{"compound": "Ba2Pt2In", "space_group": "C2/c", "system": "(010) face, d_slab = 9.3 Å", "method": "HSE06", "N(E) within ~0.2 eV of EF [states/eV per atom]": 0.425}
{"compound": "YCoSn", "space_group": "Pnma", "system": "(100) face, d_slab = 14.4 Å", "method": "PBEsol", "N(E) within ~0.2 eV of EF [states/eV per atom]": 0.757}
{"compound": "Ta3NbV", "space_group": "C2/m", "method": "rev-vdW-DF2", "N(E) within ~0.2 eV of EF [states/eV per atom]": 1.460}
{"compound": "LaNiCuGa", "space_group": "R3m", "system": "(11-20) face, d_slab = 6.3 Å", "method": "HSE06", "N(E) within ~0.2 eV of EF [states/eV per atom]": 0.604}
{"compound": "Y4HfRh5", "space_group": "P4/mmm", "system": "(110) surface, 9.4 Å film", "method": "HSE06", "N(E) within ~0.2 eV of EF [states/eV per atom]": 0.549}
{"compound": "Mg2Rh3Si", "space_group": "Cmmm", "system": "(010) face, d_slab = 12.7 Å", "method": "HLE17", "N(E) within ~0.2 eV of EF [states/eV per atom]": 0.296}
{"compound": "BaSrPdAg", "space_group": "F-43m", "system": "(110) face, d_slab = 8.1 Å", "method": "LDA", "N(E) within ~0.2 eV of EF [states/eV per atom]": 0.638}
{"compound": "SrPdAl3", "space_group": "I4mm", "system": "(100) surface, 6.5 Å film", "method": "r²SCAN", "remark": "doubtful", "N(E) within ~0.2 eV of EF [states/eV per atom]": 0.459}
{"compound": "Sr3Al2SnGe", "space_group": "Imm2", "system": "(100) face, d_slab = 10.8 Å", "method": "v2-sregTM", "N(E) within ~0.2 eV of EF [states/eV per atom]": 0.685}
{"compound": "alpha-TiAu", "system": "(100) face, d_slab = 5.0 Å", "method": "HSE06", "N(E) within ~0.2 eV of EF [states/eV per atom]": 0.992}
{"compound": "SrMgAg5", "space_group": "I-4m2", "system": "(100) face, d_slab = 3.6 Å", "method": "PBEsol", "N(E) within ~0.2 eV of EF [states/eV per atom]": 0.381}
{"compound": "SrMgAg", "space_group": "Pnma", "system": "(100) surface, 7.7 Å film", "method": "HSEsol", "remark": "doubtful", "N(E) within ~0.2 eV of EF [states/eV per atom]": 0.444}